Computed values

DFT (r2SCAN) run on amorphous In-Ga-Zn oxide (In:Ga:Zn = 4:2:3), O atom (bonded to 1 In, 2 Ga and 1 Zn; 2.83 Å from the defect) at an O vacancy holding one H (charge +1; as H on metal; the missing O was bonded to 2 In and 1 Ga; nearest metals Ga at 1.6 Å, In at 2.1 Å, In at 2.9 Å, In at 3.1 Å and Ga at 3.2 Å) (remark: such values missed their lab check; a learned potential made the glass; the sign means little, as η is near 1) finished: NQCC C_Q for ¹⁷O = 3.62 MHz, asymmetry parameter η of the electric field gradient tensor = 0.94
HSE06 on r²SCAN geometries run on glassy InGaZnO4, O atom (bonded to 2 Ga and 1 Zn; 3.66 Å from the defect) at interstitial H (charge -1; as a hydroxyl; nearest metals Ga at 2.4 Å, Ga at 2.5 Å, Zn at 2.8 Å, Ga at 2.9 Å and Ga at 3.1 Å) (remark: such values missed their lab check; a learned potential made the glass; metals trap two of the electrons, and in HSE06 such forms are almost never as stable as charge +1) finished: NQCC C_Q for ¹⁷O = 5.88 MHz
DFT (r2SCAN) run on amorphous In-Ga mixed oxide with a molar In-to-Ga ratio of 1:1, O atom (bonded to 3 In and 1 Ga at 1.84 to 2.23 Å), undefected host, quenched structure no. 3 (remark: such values missed their lab check; a learned potential made the glass) finished: NQCC C_Q for ¹⁷O = -2.52 MHz, asymmetry parameter η of the electric field gradient tensor = 0.74
HSE06 on r²SCAN geometries run on a-InGaZnO (In:Ga:Zn = 1:2:1), O atom (neighbours Ga at 1.82 Å (which has 4 O), Ga at 2.02 Å (4 O), In at 2.12 Å (5 O); 2.57 Å from the defect) at interstitial H (charge -1; as H on metal; nearest metals Ga at 1.6 Å, Ga at 2.4 Å, Ga at 2.7 Å, Ga at 2.8 Å and Zn at 3.4 Å) (remark: such values missed their lab check; a learned potential made the glass; usually not the lowest form at this charge) finished: NQCC C_Q for ¹⁷O = 4.40 MHz, asymmetry parameter η of the electric field gradient tensor = 0.37
DFT (r2SCAN) run on amorphous In-Zn mixed oxide with a molar In-to-Zn ratio of 1:2, O atom (bonded to 3 In and 1 Zn; 3.44 Å from the defect) at interstitial H (charge +1; as a hydroxyl; nearest metals Zn at 2.4 Å, Zn at 2.6 Å, Zn at 2.6 Å, In at 2.7 Å and Zn at 2.8 Å) (remark: such values missed their lab check; a learned potential made the glass) finished: NQCC C_Q for ¹⁷O = 2.33 MHz, asymmetry parameter η of the electric field gradient tensor = 0.54
HSE06 on r²SCAN geometries run on amorphous Ga-Zn mixed oxide with a molar Ga-to-Zn ratio of 1:5, O atom (bonded to 2 Ga and 1 Zn; 3.04 Å from the defect) at an O vacancy holding two H (charge 0; as two H on metals; the missing O was bonded to 2 Ga and 1 Zn; nearest metals Ga at 1.7 Å, Zn at 1.9 Å, Ga at 2.9 Å, Zn at 3.4 Å and Zn at 3.6 Å) (remark: such values missed their lab check; a learned potential made the glass; includes a lasting rearrangement of the glass) finished: NQCC C_Q for ¹⁷O = 6.10 MHz
DFT (r2SCAN) run on a-InGaZnO (In:Ga:Zn = 4:1:1), O atom (bonded to 1 In, 1 Ga and 1 Zn at 1.81 to 2.08 Å), undefected host, quenched structure no. 2 (remark: such values missed their lab check; a learned potential made the glass) finished: NQCC C_Q for ¹⁷O = 5.05 MHz, asymmetry parameter η of the electric field gradient tensor = 0.43
DFT (r2SCAN) run on amorphous In-Ga mixed oxide with a molar In-to-Ga ratio of 1:5, O atom (bonded to 3 Ga; 3.80 Å from the defect) at interstitial H (charge +1; as a hydroxyl; nearest metals Ga at 2.3 Å, Ga at 2.4 Å, Ga at 2.5 Å, Ga at 2.8 Å and Ga at 3.4 Å) (remark: such values missed their lab check; a learned potential made the glass; includes a lasting rearrangement of the glass) finished: NQCC C_Q for ¹⁷O = 4.59 MHz, asymmetry parameter η of the electric field gradient tensor = 0.23
LAK on r²SCAN geometries run on a-InGaZnO (In:Ga:Zn = 3:1:2), O atom (bonded to 2 Ga and 1 Zn at 1.88 to 2.07 Å), undefected host, quenched structure no. 4 (remark: such values missed their lab check; a learned potential made the glass) finished: NQCC C_Q for ¹⁷O = 3.89 MHz
HSE06 on r²SCAN geometries run on amorphous In-Ga-Zn oxide (In:Ga:Zn = 1:1:2), O atom (bonded to 1 In and 3 Zn at 1.94 to 2.14 Å), defect-free, quenched sample 4 (remark: such values missed their lab check; a learned potential made the glass) finished: NQCC C_Q for ¹⁷O = -1.43 MHz
DFT (r2SCAN) run on glassy In2O3, O atom (bonded to 4 In; 2.87 Å from the defect) at interstitial H (charge +1; as a hydroxyl; nearest metals In at 2.6 Å, In at 2.8 Å, In at 2.9 Å, In at 3.2 Å and In at 3.3 Å) (remark: such values missed their lab check; a learned potential made the glass) finished: NQCC C_Q for ¹⁷O = -2.17 MHz, asymmetry parameter η of the electric field gradient tensor = 0.50
LAK on r²SCAN geometries run on a-InGaZnO (In:Ga:Zn = 5:1:3), O atom (bonded to 3 In and 1 Zn at 2.00 to 2.31 Å), undefected host, quenched structure no. 2 (remark: such values missed their lab check; a learned potential made the glass) finished: NQCC C_Q for ¹⁷O = -1.90 MHz
LAK on r²SCAN geometries run on a-InGaZnO (In:Ga:Zn = 1:3:2), O atom (bonded to 2 In and 1 Ga; 2.92 Å from the defect) at interstitial H (charge -1; as H on metal; nearest metals In at 1.7 Å, Zn at 1.9 Å, Ga at 2.3 Å, Ga at 2.9 Å and In at 3.3 Å) (remark: such values missed their lab check; a learned potential made the glass; usually not the lowest form at this charge) finished: NQCC C_Q for ¹⁷O = 2.84 MHz
HSE06 on r²SCAN geometries run on a-InGaZnO (In:Ga:Zn = 10:1:1), O atom (bonded to 4 In; 3.35 Å from the defect) at an O vacancy holding one H (charge +1; as H on metal; the missing O was bonded to 3 In; nearest metals In at 2.1 Å, In at 2.2 Å, In at 2.3 Å, In at 3.5 Å and In at 3.8 Å) (remark: such values missed their lab check; a learned potential made the glass) finished: NQCC C_Q for ¹⁷O = 2.64 MHz
DFT (r2SCAN) run on amorphous Ga-Zn mixed oxide with a molar Ga-to-Zn ratio of 1:2, O atom (bonded to 2 Ga and 2 Zn; 3.04 Å from the defect) at an O vacancy (charge 0; the missing O was bonded to 2 Ga and 2 Zn; nearest metals Ga at 1.6 Å, Ga at 1.7 Å, Zn at 2.6 Å, Zn at 2.8 Å and Zn at 3.3 Å) (remark: such values missed their lab check; a learned potential made the glass; includes a lasting rearrangement of the glass) finished: NQCC C_Q for ¹⁷O = -2.64 MHz, asymmetry parameter η of the electric field gradient tensor = 0.63
r²SCAN with semicore states run on a-InGaZnO (In:Ga:Zn = 3:1:1), O atom (bonded to 2 Ga and 1 Zn at 1.85 to 1.95 Å), undefected host, quenched structure no. 4 (remark: such values missed their lab check; a learned potential made the glass) finished: NQCC C_Q for ¹⁷O = 4.19 MHz
DFT (r2SCAN) run on amorphous In-Ga-Zn oxide (In:Ga:Zn = 2:3:1), O atom (bonded to 1 Ga and 3 Zn at 1.83 to 2.19 Å), defect-free, quenched sample 2 (remark: such values missed their lab check; a learned potential made the glass; the sign means little, as η is near 1) finished: NQCC C_Q for ¹⁷O = -2.51 MHz, asymmetry parameter η of the electric field gradient tensor = 0.94
DFT (r2SCAN) run on amorphous In-Ga-Zn oxide (In:Ga:Zn = 2:1:1), O atom (neighbours Ga at 1.84 Å (which has 4 O), Zn at 2.01 Å (4 O), In at 2.10 Å (5 O); 2.46 Å from the defect) at an O vacancy (charge +2; the missing O was bonded to 2 In and 1 Zn; nearest metals In at 2.2 Å, Zn at 2.4 Å, In at 2.4 Å, In at 3.1 Å and Zn at 3.2 Å) (remark: such values missed their lab check; a learned potential made the glass) finished: NQCC C_Q for ¹⁷O = 4.00 MHz, asymmetry parameter η of the electric field gradient tensor = 0.75
LAK on r²SCAN geometries run on amorphous In-Ga-Zn oxide (In:Ga:Zn = 1:1:4), O atom (bonded to 1 Ga and 3 Zn at 1.88 to 2.20 Å), defect-free, quenched sample 1 (remark: such values missed their lab check; a learned potential made the glass) finished: NQCC C_Q for ¹⁷O = -2.31 MHz
DFT (r2SCAN) run on a-InGaZnO (In:Ga:Zn = 5:1:6), O atom (bonded to 2 In, 1 Ga and 1 Zn; 3.22 Å from the defect) at interstitial H (charge -1; as H on metal; nearest metals In at 1.9 Å, Zn at 1.9 Å, Zn at 3.0 Å, In at 3.1 Å and In at 3.3 Å) (remark: such values missed their lab check; a learned potential made the glass; usually not the lowest form at this charge) finished: NQCC C_Q for ¹⁷O = -3.07 MHz, asymmetry parameter η of the electric field gradient tensor = 0.78
HSE06 on r²SCAN geometries run on amorphous In-Zn oxide (In:Zn = 1:3), O atom (bonded to 1 In and 3 Zn; 2.73 Å from the defect) (the lower in coupling of 2 such) at an O vacancy holding two H (charge 0; as two H on metals; the missing O was bonded to 2 In and 2 Zn; nearest metals Zn at 1.9 Å, Zn at 2.3 Å, In at 2.4 Å, In at 2.6 Å and Zn at 2.7 Å) (remark: such values missed their lab check; a learned potential made the glass; includes a lasting rearrangement of the glass) finished: NQCC C_Q for ¹⁷O = -2.90 MHz
r²SCAN with semicore states run on amorphous In-Ga mixed oxide with a molar In-to-Ga ratio of 1:2, O atom (bonded to 3 Ga at 1.82 to 2.03 Å), undefected host, quenched structure no. 1 (remark: such values missed their lab check; a learned potential made the glass) finished: NQCC C_Q for ¹⁷O = 5.21 MHz
r²SCAN with semicore states run on amorphous In-Ga-Zn oxide (In:Ga:Zn = 1:3:6), O atom (bonded to 1 Ga and 3 Zn at 1.86 to 2.03 Å), defect-free, quenched sample 2 (remark: such values missed their lab check; a learned potential made the glass) finished: NQCC C_Q for ¹⁷O = -1.66 MHz
DFT (r2SCAN) run on a-InGaZnO (In:Ga:Zn = 2:2:1), O atom (bonded to 4 In at 2.11 to 2.39 Å), undefected host, quenched structure no. 3 (remark: such values missed their lab check; a learned potential made the glass) finished: NQCC C_Q for ¹⁷O = -2.12 MHz, asymmetry parameter η of the electric field gradient tensor = 0.40